First-principles data

We ran r2SCAN+rVV10 on La6SiP2Se3 (space group C2/m) and found that its states at the Fermi level is 0.34 per eV per atom.
We ran r²SCAN on ZnMgSc (space group P-62m) and found that its volume is 19.7 Å³/atom.